DFT results

According to r2SCAN+D4, Hg₂SSe [#156] (remark: doubtful: it includes the strain energy of another functional's geometry) has a formation energy of -0.24 eV per atom.
According to r2SCAN+D3(BJ), C14 HfAl₂ has a formation energy of -0.53 eV per atom.